First-principles data

boehmite (aluminum oxyhydroxide) (space group Cmc2_1, No. 36) / HSE06 / computed band gap: 7.24 eV
tetragonal Y3Pd7Au2 intermetallic (space group P4/mmm, No. 123), spin-orbit: if heavy / Ziman's formula (on r2SCAN's electron-phonon coupling, with PBEsol's spin-orbit correction) / rise of the phonon-limited resistivity with temperature at 300 K in r2SCAN, with any correction for spin-orbit coupling: 0.354 % per K